First-principles data

- NiTeO4 [P21/c, #14]: r2SCAN+U isochoric specific heat at 298 K 0.437 J/(g K)
- barium hexafluoroantimonate (BaSb2F12) [P-1, #2]: r2SCAN+rVV10 isochoric specific heat at 298 K 0.500 J/(g K)
- LiSbS2 [C2/c, #15]: DFT (r2SCAN) isochoric specific heat at 298 K 0.485 J/(g K)
- Rb3Ag3P2 [R-3m]: r2SCAN+rVV10 isochoric specific heat at 298 K 0.298 J/(g K)
- FrRb2Au3Sb2 [R-3m, #166]: r2SCAN+rVV10 isochoric specific heat at 298 K 0.160 J/(g K)
- cobalt(II) hexafluorosilicate (CoSiF6) [R-3, #148]: r2SCAN+U isochoric specific heat at 298 K 0.744 J/(g K)
- Gd2IrO6 [P212121, #19]: DFT (r2SCAN) isochoric specific heat at 298 K 0.291 J/(g K)
- La3MgAlS7 [P63, #173]: DFT (r2SCAN) isochoric specific heat at 298 K 0.392 J/(g K)